ScPt5Zn4 (P4/mmm), (110) face, film thickness 4.1 Å | vdW-DF-C09 (remark: doubtful: it includes the strain energy of another functional's geometry) | surface energy: 2.1 J m⁻²
TiTaNb2C3 (R3m), neutral C vacancy (site 3 of 3), 28-atom cell, from the pure elements | PBEsol | defect formation enthalpy ΔH_f: 0.6 eV
Au4Cu (I4/mmm) | PBEsol | softest optical mode frequency at q = 0 (negative if unstable): 49.13 cm⁻¹
Y2Sb (Pnma), (010) face, film thickness 8.6 Å | PBEsol | D(E) averaged from about 0.2 eV below to about 0.2 eV above E_F: 1.446 states/eV per atom
PbSnS2 (P3m1) | HSE06 | D(E) averaged from about 0.4 eV below to about 0.4 eV above E_F: 0.012 states/eV per atom
TiTaNbRu3 (P4mm), neutral Ta-on-Ru antisite defect (next to 4 Nb, 5 Ru and 4 Ta), vs. pure elements, 24 atoms/cell | MACE-MPA-0 (machine-learned potential) | defect formation enthalpy ΔH_f: 0.6 eV
Nb8Pd (Fmmm), (001) face, film thickness 13.7 Å | r²SCAN+SOC (remark: doubtful: it includes the strain energy of another functional's geometry) | surface energy: 2.6 J m⁻²
Ba2MgAu (R3m), (11-20) surface, 14.2 Å film | HSE06 | computed band-gap energy: 0.0 eV
FeIr2 (C2/c) | r2SCAN | lattice parameter along the a axis: 5.370 Å | lattice constant b: 5.370 Å | c: 11.69 Å
Ca2Pd3Si (R-3m) | r²SCAN+SOC (remark: doubtful: it includes the strain energy of another functional's geometry) | enthalpy of formation: -0.8 eV per atom
Nb3Mo2CrC6 (C2/m) | HSE06 | total magnetic moment per atom: 0.1 μB per atom
pseudobrookite-type iron dititanate | r²SCAN+rVV10 | total magnetic moment per atom: 0.5 μB per atom
MoPt6Pd (P4/mmm) | vdW-DF3-opt1 | D(E) averaged from about 0.4 eV below to about 0.4 eV above E_F: 0.982 states/eV per atom
FeZn2 (I4_1/amd), (001) face, film thickness 21.8 Å | HSE06 | total magnetic moment per atom: 0.9 μB per atom
Au3Ag7 (C2/m), (100) face, film thickness 14.4 Å | PBEsol | computed band-gap energy: 0.0 eV
BaIr2Sn2 (Cmme), Ga dopant on a Sn site (4-fold site), 1 out of 12 | PET-OMat-S (machine-learned potential) | substitution energy: 0.0 eV
LaPd4Ag2 (I4/mmm), neutral La monovacancy, vs. pure elements, 28 atoms/cell | r2SCAN | defect formation enthalpy ΔH_f: 5.2 eV
HfCo2NiSi5 (P3m1), neutral Si vacancy (site 4 of 5), 36-atom cell, from the pure elements | HSE06 (remark: doubtful: it includes the strain energy of another functional's geometry) | defect formation enthalpy ΔH_f: 2.7 eV
Ba5Pd2Sn (Fmmm), K dopant on a Ba site (site 3 of 3), 1 out of 20 | LDA (remark: doubtful: it includes the strain energy of another functional's geometry) | substitution energy: 0.7 eV
Ti2Co3Ge (P63/mmc), (10-10) surface, 12.5 Å film | r2SCAN | ⟨d_NN⟩: 2.417 Å | extent of the slab's atomic coordinates along the surface normal: 11.33 Å | shortest interatomic distance d_min: 2.215 Å
Zr2Nb2Pd (I4/mmm), neutral Pd monovacancy, supercell of 25 atoms | r2SCAN | D(E) averaged from about 0.4 eV below to about 0.4 eV above E_F: 0.947 states/eV per atom
Y2RuIn3 (P6_3/mmc) | PET-MAD-S 1.6 (machine-learned potential) | C44: 69.85 GPa | Hill-averaged Poisson ratio: 0.253 | aggregate compressional wave velocity V_P: 4.415 km s⁻¹ | speed of sound (shear waves, polycrystal): 2.538 km s⁻¹ | θ_D^el: 298.1 K
Ga5PAs4 (I-4m2) | r²SCAN+D3(BJ) | directional harmonic mean hole mass ⟨1/m_h*⟩⁻¹: 0.150 m₀
Sc2BiSbTe6 (Cm), two-dimensional crystal, number of layers: 2 | LDA (remark: doubtful) | E_vac − E_VBM: 5.4 eV